First-principles data

[PBEsol+DMFT] Au4Ni2Li3 [C2/m, #12]: largest persistent d-electron local moment in the paramagnet = 0.308 Bohr magnetons, maximum equal-time d-shell moment = 0.989 Bohr magnetons, QP mass enhancement = 1.883
[PBEsol+DMFT] WRu4 [I4/m, #87]: largest persistent d-electron local moment in the paramagnet = 0.113 Bohr magnetons, maximum equal-time d-shell moment = 1.567 Bohr magnetons, QP mass enhancement = 1.172
[PBEsol+DMFT] Mn3Co2PtNi2 [Fmm2], +2.4% biaxial strain in the (001) plane: largest persistent d-electron local moment in the paramagnet = 3.255 Bohr magnetons, maximum equal-time d-shell moment = 3.482 Bohr magnetons
[PBEsol+DMFT] VHfTaS6 [R-3, #148], R-3-ordered, unlike-pair fraction 0%: largest persistent d-electron local moment in the paramagnet = 1.506 Bohr magnetons, maximum equal-time d-shell moment = 2.188 Bohr magnetons, QP mass enhancement = 2.483